Calculated properties

Q: What does rev-vdW-DF2 give for CHOH(ads) on F-precovered Mo(110) with an F areal density of 7.1 × 10^14 cm⁻² (cell cross-section 1.12 nm^2) (remark: this method missed its lab check on clean surfaces; the layer rearranges into a higher form than its reference, and a lower one may exist)?
A: The formation energy (against CH4(g), H2O(g) and H2(g)) is 1.35 eV.